Calculated properties

When Mn3ISn2N (R3m) is calculated with SevenNet-l3i5 (machine-learned potential) (remark: doubtful: it relaxed to a cell whose proportions differ from the given one's by over 8%), the atomic volume is 18.6 Å³ per atom.
We ran PBE on HgSrPCl (Pmm2) and found that its K_0 is 22 GPa.
When silver scandium platinum oxide (AgScPt3O8) (R3m) is calculated with PW91, the atomic volume is 12.9 Å³ per atom.
When ordered Hf0.5Ti0.5WO4 (Pmmm) (-2.4% biaxial strain in the (010) plane) is calculated with r2SCAN, the a is 2.887 angstrom, the lattice constant b is 6.774 angstrom, the lattice constant c is 6.750 angstrom, the mass density is 9.082 g/cm3, the average nearest-neighbor distance is 1.977 angstrom and the shortest center-to-vertex distance in the O coordination polyhedron is 1.963 angstrom.